Calculated properties

formula & system & theory & remark & result \\
\hline
the gas-phase oxidative addition PtCl2(CO) + HF → PtHCl2F(CO) & - & transition-state theory with Eckart tunneling on PW6B95-D3(BJ)//ωB97X-D3(BJ) & the same calculation in ωB97M-V missed its lab check on rates; may be far slower at low pressure & base-10 logarithm of the limiting high-pressure rate constant k∞ in cm³ molecule⁻¹ s⁻¹ at 100 °C -29.4; base-10 logarithm of the limiting high-pressure rate constant k∞ in cm³ molecule⁻¹ s⁻¹ at 200 °C -25.9; base-10 logarithm of the limiting high-pressure rate constant k∞ in cm³ molecule⁻¹ s⁻¹ at 300 °C -23.6; base-10 logarithm of the limiting high-pressure rate constant k∞ in cm³ molecule⁻¹ s⁻¹ at 400 °C -21.9 \\
gas-phase insertion Ti(CH3)2Cp2 + SiCl2 → Ti(SiCl2CH3)(CH3)Cp2 & - & transition-state theory with Eckart tunneling on PBE0-D3(BJ)//ωB97X-D3(BJ) & the same calculation in ωB97M-V missed its lab check on rates; overstated, as the saddle lies below the reactants; may be far slower at low pressure & base-10 logarithm of the limiting high-pressure rate constant k∞ in cm³ molecule⁻¹ s⁻¹ at 100 °C -13.0; base-10 logarithm of the limiting high-pressure rate constant k∞ in cm³ molecule⁻¹ s⁻¹ at 200 °C -13.5; base-10 logarithm of the limiting high-pressure rate constant k∞ in cm³ molecule⁻¹ s⁻¹ at 300 °C -13.8; base-10 logarithm of the limiting high-pressure rate constant k∞ in cm³ molecule⁻¹ s⁻¹ at 400 °C -14.0 \\
the gas-phase silylation MoBr4 + SiHCl3 → Mo(SiCl3)Br3 + HBr & - & transition-state theory with Eckart tunneling on PW6B95-D3(BJ)//ωB97X-D3(BJ) (ωB97X-V for some structures) & not checked against measurements & base-10 logarithm of the limiting high-pressure rate constant k∞ in cm³ molecule⁻¹ s⁻¹ at 100 °C -33.2; base-10 logarithm of the limiting high-pressure rate constant k∞ in cm³ molecule⁻¹ s⁻¹ at 200 °C -29.2; base-10 logarithm of the limiting high-pressure rate constant k∞ in cm³ molecule⁻¹ s⁻¹ at 300 °C -26.6; base-10 logarithm of the limiting high-pressure rate constant k∞ in cm³ molecule⁻¹ s⁻¹ at 400 °C -24.7 \\
silylation channel of the gas-phase MoOCl3 + SiH2Cl2 reaction leading to MoO(SiHCl2)Cl2 + HCl & - & transition-state theory with Eckart tunneling on PW6B95-D3(BJ)//ωB97X-D3(BJ) & not checked against measurements & base-10 logarithm of the limiting high-pressure rate constant k∞ in cm³ molecule⁻¹ s⁻¹ at 100 °C -30.4; base-10 logarithm of the limiting high-pressure rate constant k∞ in cm³ molecule⁻¹ s⁻¹ at 200 °C -27.2; base-10 logarithm of the limiting high-pressure rate constant k∞ in cm³ molecule⁻¹ s⁻¹ at 300 °C -25.1; base-10 logarithm of the limiting high-pressure rate constant k∞ in cm³ molecule⁻¹ s⁻¹ at 400 °C -23.5 \\
the gas-phase protolysis MoO(NH2)2Cl2 + NH3 → MoO(NH2)3Cl + HCl & - & transition-state theory with Eckart tunneling on PW6B95-D3(BJ)//ωB97X-D3(BJ) & the same calculation in ωB97M-V missed its lab check on rates; a lower saddle may exist & base-10 logarithm of the limiting high-pressure rate constant k∞ in cm³ molecule⁻¹ s⁻¹ at 100 °C -20.7; base-10 logarithm of the limiting high-pressure rate constant k∞ in cm³ molecule⁻¹ s⁻¹ at 200 °C -19.3; base-10 logarithm of the limiting high-pressure rate constant k∞ in cm³ molecule⁻¹ s⁻¹ at 300 °C -18.3; base-10 logarithm of the limiting high-pressure rate constant k∞ in cm³ molecule⁻¹ s⁻¹ at 400 °C -17.7 \\
gas-phase ligand exchange Sc(Me-amd)Cp2 + Si2H6 → ScHCp2 + CH3NC(CH3)N(CH3)SiH2SiH3 & Me-amd: N,N'-dimethylacetamidinate & transition-state theory with Eckart tunneling on r2SCAN-D4//ωB97X-D3(BJ) & not checked against measurements & base-10 logarithm of the limiting high-pressure rate constant k∞ in cm³ molecule⁻¹ s⁻¹ at 100 °C -30.1; base-10 logarithm of the limiting high-pressure rate constant k∞ in cm³ molecule⁻¹ s⁻¹ at 200 °C -25.5; base-10 logarithm of the limiting high-pressure rate constant k∞ in cm³ molecule⁻¹ s⁻¹ at 300 °C -22.8; base-10 logarithm of the limiting high-pressure rate constant k∞ in cm³ molecule⁻¹ s⁻¹ at 400 °C -21.6 \\
ligand-exchange pathway from SnH2(CH3)2 + SiH4 to SnH3(CH3) + SiH3CH3 in the gas phase & - & transition-state theory with Eckart tunneling on CCSD(T)//ωB97X-D3(BJ) & not checked against measurements; its basis overbinds saddles with such heavy atoms, so the barrier is probably too low & base-10 logarithm of the limiting high-pressure rate constant k∞ in cm³ molecule⁻¹ s⁻¹ at 100 °C -51.1; base-10 logarithm of the limiting high-pressure rate constant k∞ in cm³ molecule⁻¹ s⁻¹ at 200 °C -43.1; base-10 logarithm of the limiting high-pressure rate constant k∞ in cm³ molecule⁻¹ s⁻¹ at 300 °C -37.8; base-10 logarithm of the limiting high-pressure rate constant k∞ in cm³ molecule⁻¹ s⁻¹ at 400 °C -34.1 \\
gas-phase ligand exchange Ni(Me-amd)2 + SiH2Cl2 → Ni(Me-amd)Cl + SiH2ClN(C(CH3)(NCH3))(CH3) & Me-amd: N,N'-dimethylacetamidinate & transition-state theory with Eckart tunneling on r2SCAN-D4//ωB97X-D3(BJ) & not checked against measurements; spin-contaminated; part of the path wasn't followed, so the barrier may be higher; needs a change of spin, so may be far slower; overstated, as the saddle lies below the reactants & log10 k (k in cm³ molecule⁻¹ s⁻¹, 100 °C, singlet path, high-pressure limit) -14.4; log10 k (k in cm³ molecule⁻¹ s⁻¹, 200 °C, singlet path, high-pressure limit) -14.6; log10 k (k in cm³ molecule⁻¹ s⁻¹, 300 °C, singlet path, high-pressure limit) -14.7; log10 k (k in cm³ molecule⁻¹ s⁻¹, 400 °C, singlet path, high-pressure limit) -14.7 \\
protonolysis channel of the gas-phase NbI5 + (CH3)2NNH2 reaction leading to Nb(CH3N(CH3)NH)I4 + HI & - & transition-state theory with Eckart tunneling on r2SCAN-D4//ωB97X-D3(BJ) & the same calculation in ωB97M-V missed its lab check on rates; part of the path wasn't followed, so the barrier may be higher; overstated, as the saddle lies below the reactants & base-10 logarithm of the limiting high-pressure rate constant k∞ in cm³ molecule⁻¹ s⁻¹ at 100 °C -15.7; base-10 logarithm of the limiting high-pressure rate constant k∞ in cm³ molecule⁻¹ s⁻¹ at 200 °C -15.8; base-10 logarithm of the limiting high-pressure rate constant k∞ in cm³ molecule⁻¹ s⁻¹ at 300 °C -15.9; base-10 logarithm of the limiting high-pressure rate constant k∞ in cm³ molecule⁻¹ s⁻¹ at 400 °C -15.9 \\
protonolysis channel of the gas-phase ReCl5 + (CH3)2NNH2 reaction leading to Re(CH3N(CH3)NH)Cl4 + HCl & - & transition-state theory with Eckart tunneling on ωB97M-V//ωB97X-D3(BJ) & this method missed its lab check on rates; overstated, as the saddle lies below the reactants; strong spin-orbit coupling is left out & base-10 logarithm of the limiting high-pressure rate constant k∞ in cm³ molecule⁻¹ s⁻¹ at 100 °C -9.5; base-10 logarithm of the limiting high-pressure rate constant k∞ in cm³ molecule⁻¹ s⁻¹ at 200 °C -9.5; base-10 logarithm of the limiting high-pressure rate constant k∞ in cm³ molecule⁻¹ s⁻¹ at 300 °C -10.0; base-10 logarithm of the limiting high-pressure rate constant k∞ in cm³ molecule⁻¹ s⁻¹ at 400 °C -10.6 \\
ligand-exchange pathway from GeCl2(CH3)2 + Al(CH3)3 to GeCl(CH3)3 + Al(CH3)2Cl in the gas phase & - & transition-state theory with Eckart tunneling on PW6B95-D3(BJ)//ωB97X-D3(BJ) & not checked against measurements & base-10 logarithm of the limiting high-pressure rate constant k∞ in cm³ molecule⁻¹ s⁻¹ at 100 °C -23.4; base-10 logarithm of the limiting high-pressure rate constant k∞ in cm³ molecule⁻¹ s⁻¹ at 200 °C -21.7; base-10 logarithm of the limiting high-pressure rate constant k∞ in cm³ molecule⁻¹ s⁻¹ at 300 °C -20.6; base-10 logarithm of the limiting high-pressure rate constant k∞ in cm³ molecule⁻¹ s⁻¹ at 400 °C -19.8 \\
protonolysis channel of the gas-phase NbBr5 + (CH3)3CNH2 reaction leading to Nb((CH3)3CNH)Br4 + HBr & - & transition-state theory with Eckart tunneling on PW6B95-D3(BJ)//ωB97X-D3(BJ) & the same calculation in ωB97M-V missed its lab check on rates & base-10 logarithm of the limiting high-pressure rate constant k∞ in cm³ molecule⁻¹ s⁻¹ at 100 °C -20.7; base-10 logarithm of the limiting high-pressure rate constant k∞ in cm³ molecule⁻¹ s⁻¹ at 200 °C -19.6; base-10 logarithm of the limiting high-pressure rate constant k∞ in cm³ molecule⁻¹ s⁻¹ at 300 °C -18.9; base-10 logarithm of the limiting high-pressure rate constant k∞ in cm³ molecule⁻¹ s⁻¹ at 400 °C -18.4 \\
gas-phase ligand exchange Cu(hfac)(vtms) + BH3 → CuH(vtms) + BH2OC(CF3)(CHC(CF3)(O)) & hfac: hexafluoroacetylacetonate, vtms: vinyltrimethylsilane, SiC5H12 & transition-state theory with Eckart tunneling on PBE0-D3(BJ)//ωB97X-D3(BJ) & not checked against measurements; overstated, as the saddle lies below the reactants & base-10 logarithm of the limiting high-pressure rate constant k∞ in cm³ molecule⁻¹ s⁻¹ at 100 °C -10.3; base-10 logarithm of the limiting high-pressure rate constant k∞ in cm³ molecule⁻¹ s⁻¹ at 200 °C -9.7; base-10 logarithm of the limiting high-pressure rate constant k∞ in cm³ molecule⁻¹ s⁻¹ at 300 °C -9.5; base-10 logarithm of the limiting high-pressure rate constant k∞ in cm³ molecule⁻¹ s⁻¹ at 400 °C -9.9 \\
gas-phase addition reaction between Mo((CH3)3CN)2(N(CH3)2)2 and N2H4 that gives Mo((CH3)3CNH)((CH3)3CN)(N(CH3)2)2(NH2NH) & - & transition-state theory with Eckart tunneling on r2SCAN-D4//ωB97X-D3(BJ) & not checked against measurements; may be far slower at low pressure & base-10 logarithm of the limiting high-pressure rate constant k∞ in cm³ molecule⁻¹ s⁻¹ at 100 °C -26.9; base-10 logarithm of the limiting high-pressure rate constant k∞ in cm³ molecule⁻¹ s⁻¹ at 200 °C -24.7; base-10 logarithm of the limiting high-pressure rate constant k∞ in cm³ molecule⁻¹ s⁻¹ at 300 °C -23.1; base-10 logarithm of the limiting high-pressure rate constant k∞ in cm³ molecule⁻¹ s⁻¹ at 400 °C -21.9 \\
ligand-exchange pathway from SnCl2 + BBr3 to SnBrCl + BBr2Cl in the gas phase & - & transition-state theory with Eckart tunneling on PW6B95-D3(BJ)//ωB97X-D3(BJ) & not checked against measurements; overstated, as the saddle lies below the reactants & base-10 logarithm of the limiting high-pressure rate constant k∞ in cm³ molecule⁻¹ s⁻¹ at 100 °C -12.9; base-10 logarithm of the limiting high-pressure rate constant k∞ in cm³ molecule⁻¹ s⁻¹ at 200 °C -13.4; base-10 logarithm of the limiting high-pressure rate constant k∞ in cm³ molecule⁻¹ s⁻¹ at 300 °C -13.6; base-10 logarithm of the limiting high-pressure rate constant k∞ in cm³ molecule⁻¹ s⁻¹ at 400 °C -13.8 \\
reaction of Al(CH3)3 with HBr to form Al(CH3)2Br and CH4 in the gas phase & - & transition-state theory with Eckart tunneling on r2SCAN-D4//ωB97X-D3(BJ) & the same calculation in ωB97M-V missed its lab check on rates; overstated, as the saddle lies below the reactants & base-10 logarithm of the limiting high-pressure rate constant k∞ in cm³ molecule⁻¹ s⁻¹ at 100 °C -10.7; base-10 logarithm of the limiting high-pressure rate constant k∞ in cm³ molecule⁻¹ s⁻¹ at 200 °C -11.1; base-10 logarithm of the limiting high-pressure rate constant k∞ in cm³ molecule⁻¹ s⁻¹ at 300 °C -11.4; base-10 logarithm of the limiting high-pressure rate constant k∞ in cm³ molecule⁻¹ s⁻¹ at 400 °C -11.5 \\
gas-phase protolysis MoHCp2F + HF → MoCp2F2 + H2 & - & transition-state theory with Eckart tunneling on PBE0-D3(BJ)//ωB97X-D3(BJ) & the same calculation in ωB97M-V missed its lab check on rates & base-10 logarithm of the limiting high-pressure rate constant k∞ in cm³ molecule⁻¹ s⁻¹ at 100 °C -38.0; base-10 logarithm of the limiting high-pressure rate constant k∞ in cm³ molecule⁻¹ s⁻¹ at 200 °C -32.6; base-10 logarithm of the limiting high-pressure rate constant k∞ in cm³ molecule⁻¹ s⁻¹ at 300 °C -29.1; base-10 logarithm of the limiting high-pressure rate constant k∞ in cm³ molecule⁻¹ s⁻¹ at 400 °C -26.5 \\
the gas-phase ligand exchange CuCl + GeH4 → CuH + GeH3Cl & - & transition-state theory with Eckart tunneling on CCSD(T)//ωB97X-D3(BJ) & not checked against measurements; its basis overbinds saddles with such heavy atoms, so the barrier is probably too low & base-10 logarithm of the limiting high-pressure rate constant k∞ in cm³ molecule⁻¹ s⁻¹ at 100 °C -17.0; base-10 logarithm of the limiting high-pressure rate constant k∞ in cm³ molecule⁻¹ s⁻¹ at 200 °C -15.3; base-10 logarithm of the limiting high-pressure rate constant k∞ in cm³ molecule⁻¹ s⁻¹ at 300 °C -14.2; base-10 logarithm of the limiting high-pressure rate constant k∞ in cm³ molecule⁻¹ s⁻¹ at 400 °C -13.5 \\
reaction of Ta(CH3)2Cl2I with HI to form Ta(CH3)Cl2I2 and CH4 in the gas phase & - & transition-state theory with Eckart tunneling on PW6B95-D3(BJ)//ωB97X-D3(BJ) & the same calculation in ωB97M-V missed its lab check on rates & base-10 logarithm of the limiting high-pressure rate constant k∞ in cm³ molecule⁻¹ s⁻¹ at 100 °C -19.0; base-10 logarithm of the limiting high-pressure rate constant k∞ in cm³ molecule⁻¹ s⁻¹ at 200 °C -18.0; base-10 logarithm of the limiting high-pressure rate constant k∞ in cm³ molecule⁻¹ s⁻¹ at 300 °C -17.3; base-10 logarithm of the limiting high-pressure rate constant k∞ in cm³ molecule⁻¹ s⁻¹ at 400 °C -16.8 \\
gas-phase oxidative addition WCp2 + H2S → WHCp2(SH) & - & transition-state theory with Eckart tunneling on ωB97M-V//ωB97X-D3(BJ) & this method missed its lab check on rates; part of the path wasn't followed, so the barrier may be higher; needs a change of spin, so may be far slower; may be far slower at low pressure; a path in another spin may be far faster; strong spin-orbit coupling is left out & log10 of the high-pressure rate constant k∞ (cm³ molecule⁻¹ s⁻¹) on the triplet potential energy surface at T = 100 °C -18.7; log10 of the high-pressure rate constant k∞ (cm³ molecule⁻¹ s⁻¹) on the triplet potential energy surface at T = 200 °C -17.5; log10 of the high-pressure rate constant k∞ (cm³ molecule⁻¹ s⁻¹) on the triplet potential energy surface at T = 300 °C -16.7; log10 of the high-pressure rate constant k∞ (cm³ molecule⁻¹ s⁻¹) on the triplet potential energy surface at T = 400 °C -16.0 \\
gas-phase protolysis TaH3Cp2 + HCOOH → TaH2(HCOO)Cp2 + H2 & - & transition-state theory with Eckart tunneling on PBE0-D3(BJ)//ωB97X-D3(BJ) & the same calculation in ωB97M-V missed its lab check on rates & base-10 logarithm of the limiting high-pressure rate constant k∞ in cm³ molecule⁻¹ s⁻¹ at 100 °C -27.4; base-10 logarithm of the limiting high-pressure rate constant k∞ in cm³ molecule⁻¹ s⁻¹ at 200 °C -24.7; base-10 logarithm of the limiting high-pressure rate constant k∞ in cm³ molecule⁻¹ s⁻¹ at 300 °C -22.9; base-10 logarithm of the limiting high-pressure rate constant k∞ in cm³ molecule⁻¹ s⁻¹ at 400 °C -21.6 \\
gas-phase ligand exchange Rh(hfac)(CO)2 + SiH2Cl2 → RhCl(CO)2 + SiH2ClOC(CF3)(CHC(CF3)(O)) & hfac: hexafluoroacetylacetonate & transition-state theory with Eckart tunneling on PBE0-D3(BJ)//ωB97X-D3(BJ) & not checked against measurements; a lower saddle may exist & base-10 logarithm of the limiting high-pressure rate constant k∞ in cm³ molecule⁻¹ s⁻¹ at 100 °C -28.6; base-10 logarithm of the limiting high-pressure rate constant k∞ in cm³ molecule⁻¹ s⁻¹ at 200 °C -25.8; base-10 logarithm of the limiting high-pressure rate constant k∞ in cm³ molecule⁻¹ s⁻¹ at 300 °C -24.0; base-10 logarithm of the limiting high-pressure rate constant k∞ in cm³ molecule⁻¹ s⁻¹ at 400 °C -22.7 \\
ligand-exchange pathway from SiHBr3 + SiH4 to SiH2Br2 + SiH3Br in the gas phase & - & transition-state theory with Eckart tunneling on PW6B95-D3(BJ)//ωB97X-D3(BJ) & not checked against measurements & base-10 logarithm of the limiting high-pressure rate constant k∞ in cm³ molecule⁻¹ s⁻¹ at 100 °C -37.3; base-10 logarithm of the limiting high-pressure rate constant k∞ in cm³ molecule⁻¹ s⁻¹ at 200 °C -32.1; base-10 logarithm of the limiting high-pressure rate constant k∞ in cm³ molecule⁻¹ s⁻¹ at 300 °C -28.7; base-10 logarithm of the limiting high-pressure rate constant k∞ in cm³ molecule⁻¹ s⁻¹ at 400 °C -26.3 \\
reaction of BBr3 with (CH3)2NNH2 to form BBr2NHN(CH3)2 and HBr in the gas phase & - & transition-state theory with Eckart tunneling on CCSD(T)//ωB97X-D3(BJ) & the same calculation in ωB97M-V missed its lab check on rates; overstated, as the saddle lies below the reactants; its basis overbinds saddles with such heavy atoms, so the barrier is probably too low & base-10 logarithm of the limiting high-pressure rate constant k∞ in cm³ molecule⁻¹ s⁻¹ at 100 °C -14.6; base-10 logarithm of the limiting high-pressure rate constant k∞ in cm³ molecule⁻¹ s⁻¹ at 200 °C -14.8; base-10 logarithm of the limiting high-pressure rate constant k∞ in cm³ molecule⁻¹ s⁻¹ at 300 °C -14.9; base-10 logarithm of the limiting high-pressure rate constant k∞ in cm³ molecule⁻¹ s⁻¹ at 400 °C -14.9 \\
gas-phase reaction Cu(Me-amd) + O → Cu(CH3NC(CH2)NCH3) + OH & Me-amd: N,N'-dimethylacetamidinate & transition-state theory with Eckart tunneling on r2SCAN-D4//ωB97X-D3(BJ) & not checked against measurements; in ωB97M-V at 300 °C it's limited by collisions, so only an upper bound; overstated, as the saddle lies below the reactants; the pair may be trapped as a complex & base-10 logarithm of the limiting high-pressure rate constant k∞ in cm³ molecule⁻¹ s⁻¹ at 100 °C -9.2; base-10 logarithm of the limiting high-pressure rate constant k∞ in cm³ molecule⁻¹ s⁻¹ at 200 °C -9.2; base-10 logarithm of the limiting high-pressure rate constant k∞ in cm³ molecule⁻¹ s⁻¹ at 300 °C -9.1; base-10 logarithm of the limiting high-pressure rate constant k∞ in cm³ molecule⁻¹ s⁻¹ at 400 °C -9.1 \\
gas-phase protolysis Nb((CH3)3CN)(N(CH3)2)3 + (CH3)2NNH2 → Nb(CH3N(CH3)NH)((CH3)3CN)(N(CH3)2)2 + HN(CH3)2 & - & transition-state theory with Eckart tunneling on ωB97M-V//ωB97X-D3(BJ) & this method missed its lab check on rates & base-10 logarithm of the limiting high-pressure rate constant k∞ in cm³ molecule⁻¹ s⁻¹ at 100 °C -19.2; base-10 logarithm of the limiting high-pressure rate constant k∞ in cm³ molecule⁻¹ s⁻¹ at 200 °C -18.7; base-10 logarithm of the limiting high-pressure rate constant k∞ in cm³ molecule⁻¹ s⁻¹ at 300 °C -18.3; base-10 logarithm of the limiting high-pressure rate constant k∞ in cm³ molecule⁻¹ s⁻¹ at 400 °C -18.0 \\
the gas-phase oxidative addition RhCl(CO) + HF → RhHClF(CO) & - & transition-state theory with Eckart tunneling on CCSD(T)//ωB97X-D3(BJ) & the same calculation in ωB97M-V missed its lab check on rates; needs a change of spin, so may be far slower; another path, which needs no crossing of spins, may set the rate; may be far slower at low pressure; its basis overbinds saddles with such heavy atoms, so the barrier is probably too low & log10 k (k in cm³ molecule⁻¹ s⁻¹, 100 °C, singlet path, high-pressure limit) -18.1; log10 k (k in cm³ molecule⁻¹ s⁻¹, 200 °C, singlet path, high-pressure limit) -16.9; log10 k (k in cm³ molecule⁻¹ s⁻¹, 300 °C, singlet path, high-pressure limit) -16.1; log10 k (k in cm³ molecule⁻¹ s⁻¹, 400 °C, singlet path, high-pressure limit) -15.5 \\
gas-phase ligand exchange Ni(dmap)2 + SiH(CH3)3 → NiH(dmap) + Si(CH3)3(OCH(CH2N(CH3)2)(CH3)) & dmap: 1-dimethylamino-2-propoxide & transition-state theory with Eckart tunneling on ωB97M-V//ωB97X-D3(BJ) & not checked against measurements; needs a change of spin, so may be far slower; another path, which needs no crossing of spins, may set the rate & log10 of the high-pressure rate constant k∞ (cm³ molecule⁻¹ s⁻¹) on the triplet potential energy surface at T = 100 °C -20.6; log10 of the high-pressure rate constant k∞ (cm³ molecule⁻¹ s⁻¹) on the triplet potential energy surface at T = 200 °C -19.4; log10 of the high-pressure rate constant k∞ (cm³ molecule⁻¹ s⁻¹) on the triplet potential energy surface at T = 300 °C -18.6; log10 of the high-pressure rate constant k∞ (cm³ molecule⁻¹ s⁻¹) on the triplet potential energy surface at T = 400 °C -18.0 \\
gas-phase addition Mo((CH3)3CN)2(N(CH3)2)2 + BH3 → MoH(BH2NC(CH3)3)((CH3)3CN)(N(CH3)2)2 & - & transition-state theory with Eckart tunneling on PW6B95-D3(BJ)//ωB97X-D3(BJ) & not checked against measurements; in ωB97M-V at 300 °C it's limited by collisions, so only an upper bound; overstated, as the saddle lies below the reactants; may be far slower at low pressure; the pair may be trapped as a complex & base-10 logarithm of the limiting high-pressure rate constant k∞ in cm³ molecule⁻¹ s⁻¹ at 100 °C -9.2; base-10 logarithm of the limiting high-pressure rate constant k∞ in cm³ molecule⁻¹ s⁻¹ at 200 °C -9.2; base-10 logarithm of the limiting high-pressure rate constant k∞ in cm³ molecule⁻¹ s⁻¹ at 300 °C -9.2; base-10 logarithm of the limiting high-pressure rate constant k∞ in cm³ molecule⁻¹ s⁻¹ at 400 °C -9.5 \\
HfF4 + SiHCl → Hf(SiHClF)F3 (insertion, gas phase) & - & transition-state theory with Eckart tunneling on r2SCAN-D4//ωB97X-D3(BJ) & the same calculation in ωB97M-V missed its lab check on rates; in ωB97M-V at 300 °C it's limited by collisions, so only an upper bound; overstated, as the saddle lies below the reactants; may be far slower at low pressure & base-10 logarithm of the limiting high-pressure rate constant k∞ in cm³ molecule⁻¹ s⁻¹ at 100 °C -9.5; base-10 logarithm of the limiting high-pressure rate constant k∞ in cm³ molecule⁻¹ s⁻¹ at 200 °C -9.5; base-10 logarithm of the limiting high-pressure rate constant k∞ in cm³ molecule⁻¹ s⁻¹ at 300 °C -9.4; base-10 logarithm of the limiting high-pressure rate constant k∞ in cm³ molecule⁻¹ s⁻¹ at 400 °C -9.4 \\
gas-phase abstraction Rh(EtCp)(cod) + CH3 → Rh(cyclo[C(CH2CH2)CHCHCHCH])(cod) + CH4 & cod: 1,5-cyclooctadiene & transition-state theory with Eckart tunneling on PBE0-D3(BJ)//ωB97X-D3(BJ) & not checked against measurements & base-10 logarithm of the limiting high-pressure rate constant k∞ in cm³ molecule⁻¹ s⁻¹ at 100 °C -18.4; base-10 logarithm of the limiting high-pressure rate constant k∞ in cm³ molecule⁻¹ s⁻¹ at 200 °C -17.6; base-10 logarithm of the limiting high-pressure rate constant k∞ in cm³ molecule⁻¹ s⁻¹ at 300 °C -16.9; base-10 logarithm of the limiting high-pressure rate constant k∞ in cm³ molecule⁻¹ s⁻¹ at 400 °C -16.4 \\
the gas-phase protolysis MoF5I + HI → MoF4I2 + HF & - & transition-state theory with Eckart tunneling on PBE0-D3(BJ)//ωB97X-D3(BJ) & the same calculation in ωB97M-V missed its lab check on rates & base-10 logarithm of the limiting high-pressure rate constant k∞ in cm³ molecule⁻¹ s⁻¹ at 100 °C -24.4; base-10 logarithm of the limiting high-pressure rate constant k∞ in cm³ molecule⁻¹ s⁻¹ at 200 °C -22.1; base-10 logarithm of the limiting high-pressure rate constant k∞ in cm³ molecule⁻¹ s⁻¹ at 300 °C -20.5; base-10 logarithm of the limiting high-pressure rate constant k∞ in cm³ molecule⁻¹ s⁻¹ at 400 °C -19.4 \\